Computed values

| formula | case | theory | remark | segregation energy from the same sort of site in bulk RuAl (negative if bound) (most stable site) [eV] |
|---|---|---|---|---|
| Ni substituting for Ru at the Σ3 (111)[1-10] symmetric tilt grain boundary in CsCl-type RuAl | solute concentration per unit boundary area: 1.62 nm⁻² | PBEsol | not checked against measurements; the solute's site lies off the boundary plane | 0.09 |